DFT results

Formula; Space group; Case; Theory; Remark; Highest zone-center phonon frequency [cm-1]
CsVBr3; P63/mmc; +3% biaxial strain in the (10-10) plane; SevenNet-l3i5 (machine-learned potential); "not the ground state; without LO-TO splitting"; 211